Computed values

We ran SOGGA on tetragonal La2FeCoSn2N2 in P-4m2, no. 115 (remark: doubtful: it includes the strain energy of another functional's geometry) and found that its energy relative to the composition-weighted average of LaCoSnN and LaFeSnN in their P4/nmm forms is 10.55 meV/atom.